Within B3LYP-D4/C-PCM with no outer waters, the aqueous [Mn(C<sub>3</sub>H<sub>2</sub>O<sub>4</sub>)(H<sub>2</sub>O)<sub>4</sub>] complex (octahedral, sextet, ligand bound by 2 carboxyl O; ligand, in any protonation state: malonate) is found to have a manganese–carboxyl oxygen bond length of 2.115 Å, a shortest Mn–O(aqua) bond length of 2.249 Å and a longest Mn–O(H2O) bond of 2.262 Å.